compound & space group & functional & result \\
\hline
Hg$_2$HfI$_6$ & R$\bar{3}$, #148 & vdW-DF3-opt2 & density 6.65 g/cm3; formation energy with respect to competing phases 33 meV atom⁻¹ \\
EuSiF$_6$ & R$\bar{3}$m, #166 & r2SCAN+rVV10 & cell volume per atom 11.5 A^3/atom \\